Calculated properties

According to HSE06, a (101̄0) slab of Hf₆ZrTi₂ (space group P6/mmm, hexagonal) (film thickness 12.6 Å) has a density of states within about 0.2 eV of the Fermi level of 0.710 states/eV per atom.